Computed values

Compound	System	Method	Remark	Result
CClBr$_{2}$ + Cl⁺ + 2e⁻ channel in the electron ionization of gas-phase CCl$_{2}$Br$_{2}$	-	CCSD(T)//ωB97X-D3(BJ)	-	thermochemical threshold energy at 0 K 15.80 eV
4H-SiC (P63mc) with Te on 2.78% of the Si sites (1.3×10²¹ cm⁻³)	periodic array of neutral dopants, site beside 4 C (quasi-cubic), at the undoped r2SCAN lattice, lowest competing form, moved to the site beside 4 C (hexagonal), site symmetry 3m	r²SCAN	not checked against measurements	energy relative to the preferred form with site symmetry m 0.09 eV; mean nearest-neighbor distance of Te 2.121 Å; shortest nearest-neighbor distance of Te 2.069 Å; longest nearest-neighbor distance of Te 2.276 Å; displacement of Te from the lattice site 0.36 Å
reaction AlH3(N(CH3)3)* → AlH2(N(CH3)3)* + H* on Al-terminated θ-CuAl2(001) precovered with 2.2 dmap per nm²	1.83 nm² cell, dmap: 1-dimethylamino-2-propoxide	optB88-vdW//rev-vdW-DF2	the same calculation in rev-vdW-DF2 missed its lab check on clean surfaces' barriers; the saddle has no imaginary mode on a rigid slab; the surface itself rearranges	energy of the transition state relative to the gas-phase reactant -0.42 eV
gas-phase dissociative electron attachment e⁻ + InH2(NMe3) → InH(NMe3)⁻ (as loosely held pieces) + H	-	B2GP-PLYP-D3(BJ)//ωB97X-D3(BJ)	not checked against measurements	thermochemical threshold energy at 0 K 1.75 eV